First-principles data

Compound & Symmetry & Case & Method & Remark & Result \\
\hline
trigonal Cd$_3$Hg$_3$S$_5$Te & P3m1 & Ga incorporated on the Hg sublattice (site 3 of 3), 1 out of 9 & r2SCAN+D3(BJ)-ATM & doubtful & net spin moment of the cell 0.333 μB; largest spin moment on one atom 0.028 μB \\
TaWMo2 & Imm2 & neutral N interstitial, 36-atom cell & DFT (r2SCAN) & - & largest shift of a host atom 0.316 Å \\
monoclinic Bi$_5$SbS$_4$Te$_5$ & Cm & - & DFT (LDA) & - & theoretical smallest direct gap 0.613 eV \\
Tl3BS3 & P21/m & - & hybrid DFT (HSE06) & - & theoretical widest gap near the Fermi level 1.657 eV; theoretical gap between filled and empty levels 1.657 eV \\
orthorhombic KAs & P2$_1$2$_1$2$_1$ & (001) facet, thickness t = 17.3 Å & hybrid DFT (HSE06) & - & ionization potential 2.2 eV \\
tetragonal Pu$_2$Ni$_2$Sn & P4/mbm & (100) facet, thickness t = 10.5 Å & DFT (LDA) & not the ground state; doubtful: it includes the strain energy of another functional's geometry & surface energy 1.6 J/m² \\
monoclinic HfTi$_2$VSe$_8$ & P2/m & 2D form, 2-layer stack & DFT (r2SCAN) & - & density of states within about 0.2 eV of the Fermi level 0.308 states/eV per atom; spin polarisation near the Fermi level 71.68 %; largest spin moment on one atom 1.408 μB \\
Ti4BTe2 & I4/m & neutral Te vacancy, 28-atom cell, from the pure elements & DFT (r2SCAN) & - & defect formation energy 3.4 eV \\
hexagonal AmCl$_3$ & P6$_3$/m & (0001) facet, thickness t = 6.2 Å & DFT-PBEsol & - & mean distance to the nearest neighbour 2.698 Å; distance between the film's outermost nuclei 4.522 Å; shortest distance between two atoms 2.651 Å \\
hexagonal GdGa$_2$ & P6/mmm & (11$\bar{2}$0) facet, thickness t = 8.4 Å & PBEsol+SOC & - & net moment 2.4 μB per atom \\
trigonal Si$_5$C$_3$ & P3m1 & - & DFT (r2SCAN) & - & lattice constant a 3.194 Å; lattice constant c 11.06 Å \\
orthorhombic SrFe$_2$OSe$_2$ & Pmmn & Na incorporated on the Sr sublattice, 1 out of 4 & DFT (r2SCAN) & not the ground state & lattice constant a 3.918 Å; lattice constant b 9.578 Å; lattice constant c 6.654 Å; mean distance from the doped site to its 2 nearest neighbours 2.440 Å; change in volume per atom 0.284 % \\
monoclinic Ca$_2$SnSiO$_6$ & C2/m & - & hybrid DFT (HSE06) & - & mean electron mass 0.41 electron masses \\
monoclinic In$_2$GaP$_2$As & Cm & neutral vacant In site (site 4 of 4), 36 atoms per supercell & B3PW91 & - & largest spin moment on one atom 0.192 μB \\
Hf$_4$Sb$_2$AsP & - & (11$\bar{2}$0) surface slab, around 8 angstroms thick, outermost phosphorus swapped out for nitrogen & DFT (r2SCAN) & - & work function 3.9 eV \\
La$_6$GaSb$_2$ & - & (10$\bar{1}$0) surface slab, about 15 Å thick, orientation given in the ordered crystal's axes, with yttrium in place of the outermost lanthanum & DFT-PBEsol & - & density of states within about 0.2 eV of the Fermi level 1.440 states/eV per atom \\
triclinic Rb$_9$BaCu$_2$Sb$_4$ & P1 & intermediate pair configuration & DFT-PBEsol & doubtful: the moment doesn't fit the electron count, so bands are partly filled on this k-mesh & net spin moment of the cell 1.027 μB; largest spin moment on one atom 0.129 μB \\
tetragonal La$_8$Zn & I4/mmm & (110) facet, thickness t = 22.6 Å & vdW-DF & - & theoretical band gap 0.0 eV \\
cubic Ta$_3$Ir & Pm$\bar{3}$n & Pt incorporated on the Ir sublattice, 1 out of 8 & DFT-PBEsol & - & density of states within about 0.4 eV of the Fermi level 0.615 states/eV per atom \\
monoclinic Hf$_5$NbIn$_2$ & C2/m & - & DFT (r2SCAN) & - & lattice constant a 6.181 Å; lattice constant b 6.180 Å; lattice constant c 9.566 Å \\
tetragonal Ca$_3$Pd$_4$Al$_4$ & I$\bar{4}$2m & Pt incorporated on the Pd sublattice, 1 out of 12 & DFT (LDA) & - & density of states within about 0.4 eV of the Fermi level 0.479 states/eV per atom \\
cubic VCo$_2$Ga & Fm$\bar{3}$m & (110) facet, thickness t = 6.0 Å & DFT (r2SCAN) & doubtful & theoretical band gap 0.0 eV \\
Na₂ThF₆ (sodium thorium fluoride) & P-31m & neutral sodium vacancy, 27-atom supercell & DFT (LDA) & - & theoretical widest gap near the Fermi level 6.804 eV; theoretical gap between filled and empty levels 0.000 eV \\
rhombohedral Mn$_2$Bi$_3$ & R$\bar{3}$c & (10$\bar{1}$1) facet, thickness t = 8.5 Å & DFT (r2SCAN) & - & surface energy 0.6 J/m² \\
Pd8CuIn2 & - & (100) film, about 13 Å thick (on the ordered crystal's own axes), with Sn for the outermost In & hybrid DFT (HSE06) & doubtful: this k-mesh is coarse for a metal & work function 4.4 eV \\
ScTaAl4 & F-43m & neutral Ta vacancy, 24-atom cell & r2SCAN+rVV10 & doubtful & density of states within about 0.4 eV of the Fermi level 0.248 states/eV per atom \\
triclinic Pt$_5$Cu$_3$ & P1 & neutral vacant Pt site (site 4 of 5), 24 atoms per supercell & hybrid DFT (HSE06) & - & density of states within about 0.4 eV of the Fermi level 0.550 states/eV per atom \\
orthorhombic CsAlH$_2$ & Cmcm & (100) facet, thickness t = 5.9 Å & r2SCAN+SOC & - & theoretical band gap 0.9 eV \\
triclinic In$_4$Ga$_4$Se$_7$Te & P1 & Cd incorporated on the In sublattice (site 1 of 4), 1 out of 8 & HSE06+D3(BJ) & doubtful: it includes the strain energy of another functional's geometry & substitution energy 1.0 eV \\
rhombohedral Cs$_3$MoO$_3$F$_3$ & R3 & S incorporated on the O sublattice, 1 out of 9 & hybrid DFT (HSE06) & - & theoretical widest gap near the Fermi level 3.582 eV; theoretical gap between filled and empty levels 3.582 eV \\
monoclinic FeTa$_2$S$_6$ & Cm & - & r2SCAN+D3(BJ) & - & volume 18 Å³ per atom \\
monoclinic ZrTe$_3$ & P2$_1$/m & 2D form, 2-layer stack & rVV10 & doubtful & cleavage energy 0.4 J/m² \\